Within DFT-r2SCAN, TiP2O7 (Pa-3) (remark: has imaginary modes) is found to have a most imaginary phonon frequency of -94 cm-1 and a highest phonon frequency of 1297 cm-1.
Within DFT-r2SCAN, W11MoO36 (Pmmm, No. 47) (remark: has imaginary modes) is found to have a most imaginary phonon frequency of -403 cm-1 and a highest phonon frequency of 1043 cm-1.
Within DFT-r2SCAN, Cs2PtH6 (Fm-3m, No. 225) is found to have a rms displacement along one axis at 0 K (Cs) of 0.052 Å, a rms displacement along one axis at 0 K (Pt) of 0.042 Å and a rms displacement along one axis at 0 K (H) of 0.151 Å.
rock-salt SrS (Fm-3m, No. 225) (T/K = 600) was studied in r2SCAN+rVV10, where its lattice thermal conductivity equals 6.3 W/(m K), its isotopically pure lattice thermal conductivity equals 6.3 W/(m K), its lattice thermal conductivity in 100 nm grains equals 3.8 W/(m K), its lattice thermal diffusivity equals 4.2 mm²/s, its isochoric heat capacity equals 1.50 MJ/(m³ K) and its heat capacity weighted anharmonic linewidth percent of frequency equals 2.5.
Within DFT-r2SCAN, ordered Cd0.2Zn0.8Se0.8S0.2 (Imm2, No. 44) (remark: signs depend on the cell's orientation) is found to have an ions' part of the Pockels coefficient (r42) of -0.45 pm/V, an ions' part of the Pockels coefficient (r51) of 0.40 pm/V, an ions' part of the Pockels coefficient (r13) of 0.33 pm/V, an ions' part of the Pockels coefficient (r23) of -0.37 pm/V and an ions' part of the Pockels coefficient (r33) of -0.01 pm/V.
Within HSE06+SOC, holes in TiSiO4 (F-43m, No. 216) is found to have a Seebeck coefficient at 300 K (doping 1e+18 per cm³) of 758 μV/K, a Seebeck coefficient at 300 K (doping 1e+19 per cm³) of 559 μV/K, a Seebeck coefficient at 300 K (doping 1e+20 per cm³) of 361 μV/K and a Seebeck coefficient at 300 K (doping 1e+21 per cm³) of 163 μV/K.
Within HSE06+SOC, holes in ordered GeSe0.875S0.125 (P-1, No. 2) is found to have a Seebeck coefficient at 900 K (doping 1e+18 per cm³) of 683 μV/K, a Seebeck coefficient at 900 K (doping 1e+19 per cm³) of 489 μV/K, a Seebeck coefficient at 900 K (doping 1e+20 per cm³) of 294 μV/K and a Seebeck coefficient at 900 K (doping 1e+21 per cm³) of 122 μV/K.
LaO(NO3) (Pcca, No. 54) was studied in r2SCAN+rVV10, where its rms displacement along one axis at 0 K (La) equals 0.033 Å, its rms displacement along one axis at 0 K (N) equals 0.056 Å and its rms displacement along one axis at 0 K (O) equals 0.069 Å.